[RPBE//rev-vdW-DF2] Si2Cl6* → SiCl2SiCl3* + Cl* on NiSi(111) (Ni/Si-terminated) with 1.9 nm⁻² of preadsorbed acetylacetonate, 1.54 nm² cell, acac: acetylacetonate (remark: the clean surface's cell may differ in width): energy of the transition state less that on the clean surface, both relative to the gas = 0.55 eV
[r2SCAN+rVV10//rev-vdW-DF2] reaction NiCp(NO)* → Ni(NO)* + (Cp)* on Ni-terminated δ-Ni2Si(100) (axes b < a < c) precovered with 22.9 Ni per nm², surface cell area 1.05 nm² (remark: the same calculation in rev-vdW-DF2 missed its lab check on clean surfaces' barriers; the saddle has no imaginary mode on a rigid slab; may include the slab's own magnetism; the clean surface was searched harder than the layer): energy of the transition state less that on the clean surface, both relative to the gas = -1.67 eV
[rev-vdW-DF2] the reaction Ru(CH2CHCHCH2)(PhEt)* + O* → Ru(PhEt)* + CH2CHCHCH2O* on Ru(0001) precovered with 5.0 O per nm², 1.59 nm² cell, PhEt: ethylbenzene (remark: this method missed its lab check on clean surfaces' barriers; the barrier may be far too high, as the path may not begin at the reactant's lowest pose; the clean surface was searched harder than the layer; only an estimate, as no saddle converged; the clean surface's cell may differ in width; the clean surface's value is doubtful; it binds differently on the clean surface): energy of the transition state less that on the clean surface, both relative to the gas = 1.34 eV
[r2SCAN+rVV10//rev-vdW-DF2] MoO2Br2* dissociation to MoOBr2* + O* over O-precovered (12.1 nm⁻²), Si-terminated tetragonal MoSi2(112), surface cell area 1.24 nm² (remark: the same calculation in rev-vdW-DF2 missed its lab check on clean surfaces' barriers; the layer has a lower arrangement that the search missed; the surface itself rearranges; may include a further rebuilding of the surface; only an estimate, as no saddle converged; it binds differently on the clean surface): energy of the transition state less that on the clean surface, both relative to the gas = 2.21 eV
[r2SCAN+rVV10//rev-vdW-DF2] the reaction Si3H8* → SiH3SiH2SiH2* + H* on Si-terminated PtSi(011) (axes b < a < c) precovered with 5.1 F per nm², 1.58 nm² cell (remark: the same calculation in rev-vdW-DF2 missed its lab check on clean surfaces' barriers; it binds differently on the clean surface): energy of the transition state less that on the clean surface, both relative to the gas = 0.13 eV
[optB88-vdW//rev-vdW-DF2] SiH2I2* → SiH2I* + I* on Co/Si-terminated CoSi(100) with 4.3 preadsorbed PF3 per nm², surface cell area 1.17 nm² (remark: the same calculation in rev-vdW-DF2 missed its lab check on clean surfaces' barriers; only an estimate, as no saddle converged; it binds differently on the clean surface): energy of the transition state less that on the clean surface, both relative to the gas = 2.65 eV
[RPBE//rev-vdW-DF2] the reaction Si2H6* → 2 SiH3* on Si-terminated NbSi2(10-12) precovered with 6.5 Br per nm², 1.53 nm² cell (remark: the surface itself rearranges; the layer rearranges into a higher form than its reference, and a lower one may exist; only an estimate, as no saddle converged; it binds differently on the clean surface; the clean surface's value is doubtful): energy of the transition state less that on the clean surface, both relative to the gas = 2.50 eV
[r2SCAN+rVV10//rev-vdW-DF2] reaction Ru(acac)2(CO)2* → Ru(CH3C(O)CC(CH3)O)(acac)(CO)2* + H* on Al-terminated RuAl(100) precovered with 1.9 acac per nm², 1.61 nm² cell, acac: acetylacetonate (remark: the same calculation in rev-vdW-DF2 missed its lab check on clean surfaces' barriers): energy of the transition state less that on the clean surface, both relative to the gas = -0.18 eV